Cu2Ti2O5 (P2); DFT (r2SCAN); volume: 12 Å³/atom
Rh5As2 (Cmcm); r²SCAN+rVV10; volume: 15 Å³/atom
La2WN4 (Fddd), without spin polarization; DFT (r2SCAN); volume: 17 Å³/atom
YAl3N4 (Pmn21); DFT (r2SCAN); volume: 12 Å³/atom
In2Ge (P21/m); DFT (PBEsol); volume: 25 Å³/atom
MoNiIrSi2 (P21/m); DFT (r2SCAN); volume: 13 Å³/atom
In2SiSe5 (Pc); r²SCAN+rVV10; volume: 28 Å³/atom
YPdGe (Pmmn); DFT (r2SCAN); volume: 19 Å³/atom
Be2AlGe2N5 (P21); DFT (r2SCAN); volume: 9 Å³/atom
Zn3HfPN5 (Cc); r²SCAN+rVV10; volume: 11 Å³/atom
Ca2Pd2O5 (P42/m); DFT (r2SCAN); volume: 13 Å³/atom
NaScTe2 (R-3m); r²SCAN+rVV10; volume: 28 Å³/atom
TiNF (P21/c), without spin polarization; DFT (r2SCAN); volume: 11 Å³/atom
MnSnVO6 (P312); r²SCAN+U+rVV10; volume: 10 Å³/atom
Ti2CrSn4 (P4/mmm); DFT (r2SCAN); volume: 22 Å³/atom
Ti2Nb3C (P-1); DFT (r2SCAN); volume: 16 Å³/atom